First-principles data

Task: estimate the transition-state theory on RPBE with r2SCAN+rVV10's prefactor result for a single Cr adatom at an A step (with a square microfacet) of Au(111) (remark: the same calculation in r2SCAN+rVV10 missed its lab check on barriers).
Answer: ledge-diffusion hop rate per path along the step bottom at 25 °C 160000 s⁻¹, ledge-diffusion hop rate per path along the step bottom at 100 °C 5.1e+06 s⁻¹, ledge-diffusion hop rate per path along the step bottom at 250 °C 2.6e+08 s⁻¹ and ledge-diffusion hop rate per path along the step bottom at 400 °C 2.3e+09 s⁻¹

Task: estimate the HSE06 on r2SCAN geometries result for an O atom (bonded to 2 In and 1 Ga; 3.79 Å from the defect) at interstitial H (charge -1; as H on metal; nearest metals Zn at 1.8 Å, In at 1.8 Å, Zn at 3.2 Å, Ga at 3.4 Å and Ga at 3.7 Å) in amorphous multicomponent oxide with In, Ga and Zn cations in a mole ratio of 4:1:1 (remark: such values missed their lab check; a learned potential made the glass; usually not the lowest form at this charge; includes a lasting rearrangement of the glass).
Answer: ¹⁷O QCC (C_Q) 4.32 MHz

Task: estimate the r²SCAN result for a Zn atom (bonded to 4 O; 3.08 Å from the defect) at interstitial H (charge -1; as a hydroxyl; nearest metals Zn at 2.4 Å, Zn at 2.5 Å, Zn at 2.5 Å, Zn at 2.8 Å and Zn at 3.1 Å) in gallium zinc oxide (amorphous, 1 Ga per 5 Zn) (remark: such values missed their lab check; a learned potential made the glass; it may ionize in a larger cell; metals trap two of the electrons, and in HSE06 such forms are almost never as stable as charge +1).
Answer: QCC C_Q for Zn-67 10.5 MHz and EFG tensor asymmetry 0.16

Q: What does r2SCAN on HSE06 geometries give for substitutional Ba on the Hf site paired with an O vacancy defect in monoclinic HfO2 (charge -1, spin 1/2, on the O site with 3 Hf at a mean 2.08 Å, about C1 symmetry, nucleus: O with 3 Hf at 2.06 to 2.17 Å, 3.71 Å from the atom with the most spin) (remark: in a test radical the isotropic part was over 25% off the all-electron value)?
A: The isotropic part of the ¹⁷O hyperfine tensor is -9.07 MHz and the ¹⁷O dipolar hyperfine coupling T (A∥ = a_iso + 2T) is -1.52 MHz.